formula	space group	system	method	remark	top optical phonon [cm-1]
AlAuS$_{2}$	Ibam	-	r2SCAN+D3(BJ)	without LO-TO splitting	510
PtS$_{3}$SeSn	C2/m	-	GGA-PBEsol	without LO-TO splitting	328
TiTaW2	F-43m	-	GGA-PBEsol	without LO-TO splitting	266
K3Na6As2P	Immm	+1.5% biaxial strain in the (010) plane	PET-OMat-S (machine-learned potential)	without LO-TO splitting	197
Cr$_{2}$MnZr	F-43m	same cell size and shape as TiCr$_{2}$Mn	MACE-MPA-0 (machine-learned potential)	without LO-TO splitting	259
Hg$_{2}$P$_{4}$SiSn	I-4	-	GGA-PBEsol	without LO-TO splitting	447
Cd$_{3}$Hg$_{2}$Te$_{5}$	I-4m2	-	r²SCAN	without LO-TO splitting	153
In4Bi	P-3m1	+0.8% uniaxial strain along [1-100]	MACE-MPA-0 (machine-learned potential)	without LO-TO splitting	89